We ran DFT-r2SCAN on the Gaᵢ× defect in orthorhombic GaAlSb₂ in No. 21 (cell size N_atoms = 24) and found that its largest shift of a host atom is 0.109 Å.
We ran DFT-r2SCAN on the Hᵢ× defect in orthorhombic Ca₂AsH in No. 63 (cell size N_atoms = 32) and found that its largest shift of a host atom is 1.239 Å.
When the Vac(Zr)× defect (17-fold site) in trigonal Zr₅Si₃N in No. 162 (cell size N_atoms = 54) is calculated with DFT-r2SCAN, the largest shift of a host atom is 0.220 Å.
When a neutral H interstitial in K2Mo3As3 in P-6m2 (32-atom cell) is calculated with DFT-r2SCAN, the largest shift of a host atom is 0.039 Å.
When the Oᵢ× defect in monoclinic In₅P₄As in No. 12 (cell size N_atoms = 30) is calculated with DFT-r2SCAN, the largest shift of a host atom is 0.780 Å.
We ran r²SCAN+D3(BJ) on the Teᵢ× defect in monoclinic TeSe₂ in No. 5 (cell size N_atoms = 24) and found that its largest shift of a host atom is 1.336 Å.
When the Oᵢ× defect in tetragonal SrNi₄SbAs₂ in No. 123 (cell size N_atoms = 32) is calculated with DFT-r2SCAN, the largest shift of a host atom is 0.404 Å.
We ran DFT-r2SCAN on the Vac(Si)× defect (site 2 of 7) in triclinic Si₇C₄Ge₃ in No. 1 (cell size N_atoms = 28) and found that its largest shift of a host atom is 0.379 Å.
We ran DFT-r2SCAN on the Oᵢ× defect in trigonal Ru₃PtNi₃Ge₄ in No. 156 (cell size N_atoms = 33) and found that its largest shift of a host atom is 2.195 Å.
We ran DFT-r2SCAN on the Hᵢ× defect in monoclinic CaNbSi₂O₇ in No. 5 (cell size N_atoms = 33) and found that its largest shift of a host atom is 0.378 Å.
We ran DFT-r2SCAN on the Srᵢ× defect in orthorhombic Sr₅Ag₃ in No. 69 (cell size N_atoms = 32) and found that its largest shift of a host atom is 3.064 Å.
We ran DFT-r2SCAN on the Nᵢ× defect in orthorhombic Mo₄Pt₃Ag in No. 35 (cell size N_atoms = 32) and found that its largest shift of a host atom is 0.146 Å.
When a neutral Al interstitial in Ga4Al3As7 in Imm2 (28-atom cell) is calculated with DFT-PBEsol, the largest shift of a host atom is 0.165 Å.
When a neutral Sc vacancy in Sc3Cu4Sn2 in P31m (27-atom cell) is calculated with DFT-r2SCAN, the largest shift of a host atom is 0.372 Å.
When the Xeᵢ× defect in rhombohedral MgFeCo₃O₈ in No. 166 (cell size N_atoms = 26) is calculated with DFT-PBEsol, the largest shift of a host atom is 1.662 Å.
We ran DFT-r2SCAN on the Oᵢ× defect in trigonal TaCr₃Al₂C₂ in No. 156 (cell size N_atoms = 32) and found that its largest shift of a host atom is 0.087 Å.
When the Hᵢ× defect in cubic Cu₃BiO₄ in No. 223 (cell size N_atoms = 32) is calculated with DFT-r2SCAN, the largest shift of a host atom is 0.435 Å.
When the Rbᵢ× defect in tetragonal RbCuC₂ in No. 131 (cell size N_atoms = 32) is calculated with DFT-r2SCAN, the largest shift of a host atom is 0.538 Å.
We ran DFT-r2SCAN on the Brᵢ× defect in orthorhombic CsSn₂Br₅ in No. 69 (cell size N_atoms = 32) and found that its largest shift of a host atom is 1.050 Å.
We ran DFT-r2SCAN on a neutral Au interstitial in Cs2AuBr7 in I4/mmm (30-atom cell) and found that its largest shift of a host atom is 0.647 Å.
When the Inᵢ× defect in monoclinic InAl₇N₈ in No. 8 (cell size N_atoms = 32) is calculated with DFT-r2SCAN, the largest shift of a host atom is 1.194 Å.
When a neutral Si interstitial in Si3As4 in P-43m (56-atom cell) is calculated with DFT-r2SCAN, the largest shift of a host atom is 1.918 Å.
When the Cᵢ× defect in orthorhombic Pd₂O₃ in No. 65 (cell size N_atoms = 30) is calculated with DFT-r2SCAN, the largest shift of a host atom is 1.210 Å.
When the Oᵢ× defect in monoclinic MgNb₂O₆ in No. 14 (cell size N_atoms = 36) is calculated with DFT-r2SCAN, the largest shift of a host atom is 0.725 Å.
We ran DFT-r2SCAN on the Hᵢ× defect in tetragonal La₅Ga₂Sn in No. 140 (cell size N_atoms = 32) and found that its largest shift of a host atom is 0.262 Å.
We ran DFT-r2SCAN on the Vac(Pb)× defect (site 1 of 3) in trigonal Pb₃Sn₃S₄Se₂ in No. 156 (cell size N_atoms = 36) (remark: doubtful: the cells may differ in a second way, such as a distortion that only some of them made, so their differences needn't come from the stated change) and found that its largest shift of a host atom is 0.285 Å.
We ran DFT-r2SCAN on the Ruᵢ× defect in tetragonal LaRuIn₅ in No. 123 (cell size N_atoms = 28) and found that its largest shift of a host atom is 0.045 Å.
We ran DFT-r2SCAN on a neutral As interstitial in Sc4As3S in Cmmm (32-atom cell) and found that its largest shift of a host atom is 2.605 Å.
When the Cᵢ× defect in orthorhombic Ta₆Mo₅Co in No. 71 (cell size N_atoms = 24) is calculated with DFT-r2SCAN, the largest shift of a host atom is 0.313 Å.
When the Nbᵢ× defect in monoclinic YNbO₄ in No. 13 (cell size N_atoms = 24) is calculated with DFT-HSE06, the largest shift of a host atom is 0.263 Å.
We ran DFT-r2SCAN on the Feᵢ× defect in rhombohedral FeCuO₃ in No. 148 (cell size N_atoms = 40) (remark: not the ground state) and found that its largest shift of a host atom is 0.413 Å.
We ran DFT-r2SCAN on the Cᵢ× defect in rhombohedral WPd₄ in No. 166 (cell size N_atoms = 35) and found that its largest shift of a host atom is 0.082 Å.